gas-phase dissociative electron attachment e⁻ + SiMe3(O2CH) → SiMe3⁻ + O2CH
functional: B2GP-PLYP-D3(BJ)//ωB97X-D3(BJ)
remark: not checked against measurements
thermochemical threshold energy at 0 K: 4.73 eV

gas-phase ion-pair formation e⁻ + SiEt3 → SiEt2⁻ + C2H5⁺ + e⁻
functional: PBE0-D3(BJ)//ωB97X-D3(BJ)
remark: not checked against measurements
thermochemical threshold energy at 0 K: 10.13 eV

SeO2F⁻ formation by electron attachment to gas-phase SeO2F2 with loss of a neutral fluorine atom
functional: CCSD(T)//ωB97X-D3(BJ)
remark: not checked against measurements
thermochemical threshold energy at 0 K: -0.91 eV

the gas-phase ion-pair formation e⁻ + Si(SiH3)F → Si(SiH3)⁺ + F⁻ + e⁻
functional: ωB97M-V//ωB97X-D3(BJ)
remark: not checked against measurements
thermochemical threshold energy at 0 K: 10.19 eV

gas-phase dissociative electron attachment e⁻ + ZnMe2(NH3) → ZnMe(NH3)⁻ (as loosely held pieces) + CH3
functional: CCSD(T)//ωB97X-D3(BJ)
remark: not checked against measurements
thermochemical threshold energy at 0 K: 2.46 eV

the gas-phase dissociative electron attachment e⁻ + SiMe3(OMe) → SiMe2(OMe)⁻ + CH3
functional: ωB97M-V//ωB97X-D3(BJ)
remark: not checked against measurements
thermochemical threshold energy at 0 K: 3.03 eV

gas-phase dissociative ionization e⁻ + HfCl4(thf) → HfCl3(thf)⁺ + Cl + 2 e⁻, thf: tetrahydrofuran
functional: PBE0-D3(BJ)//ωB97X-D3(BJ)
remark: not checked against measurements
thermochemical threshold energy at 0 K: 10.43 eV

gas-phase dissociative ionization e⁻ + WF6(PMe3) → WF6 + PMe3⁺ + 2 e⁻
functional: ωB97M-V//ωB97X-D3(BJ)
remark: not checked against measurements
thermochemical threshold energy at 0 K: 8.43 eV

gas-phase dissociative ionization e⁻ + RuMeCl3 → RuCl3 + CH3⁺ + 2 e⁻
functional: r2SCAN-D4//ωB97X-D3(BJ)
remark: not checked against measurements; a ground state's spin is unsure
thermochemical threshold energy at 0 K: 12.08 eV

the gas-phase dissociative ionization e⁻ + RuF3(NH2) → RuF2(NH2) + F⁺ + 2 e⁻
functional: ωB97M-V//ωB97X-D3(BJ)
remark: not checked against measurements; a ground state's spin is unsure
thermochemical threshold energy at 0 K: 20.76 eV

gas-phase dissociative electron attachment e⁻ + CoCp(CO) → CoCp⁻ + CO
functional: r2SCAN-D4//ωB97X-D3(BJ)
remark: not checked against measurements; a structure keeps a stray imaginary mode
thermochemical threshold energy at 0 K: 1.60 eV

gas-phase dissociative electron attachment e⁻ + GaH2(NHMe) → GaH2⁻ + NHMe
functional: ωB97M-V//ωB97X-D3(BJ)
remark: not checked against measurements
thermochemical threshold energy at 0 K: 2.47 eV